rhombohedral BaP$_{2}$B$_{2}$O$_{7}$ in R$\bar{3}$m by PBEsol → harmonic average of the effective mass of holes over crystal directions 2.056 m_e, arithmetic mean of the Voigt and Reuss shear moduli 63.40 GPa, modulus of elasticity (Hill average) 158.6 GPa, Voigt-Reuss-Hill Poisson ratio ν$_{VRH}$ 0.251, speed of sound (longitudinal, polycrystalline) 7.046 km/s
RuW3CN3 in P-6m2 by r2SCAN → formation energy from the elements 0.0 eV per atom
tetragonal Ta$_{2}$NbW$_{5}$ in P$\bar{4}$m2 by HSE06 → formation energy from the elements -0.1 eV per atom
scheelite-type BaWO4 in I41/a, +3% biaxial strain in the (001) plane, other dimensions held by r2SCAN → lowest ω$_{opt}$(Γ) (< 0 if imaginary) 65.29 cm^-1, average ε$_{∞}$ 3.145, mean long-wavelength refractive index 1.773, signed birefringence (n$_{ε}$ − n$_{ω}$) -0.001; vs lab value: unstrained BaWO4 (tetragonal, I41/a): refractive index = 1.84 (at 1064 nm)